DFT results

compound; system; functional; d(Au–C_ligand) [Å]; Au–O(hydroxide) bond distance [Å]
aqueous-phase [Au(C5H7O2)(OH)]−; "linear, singlet, ligand bound by 1 C; ligand, in any protonation state: acetylacetonate"; B3LYP-D4/C-PCM with no outer waters; 2.120; 2.061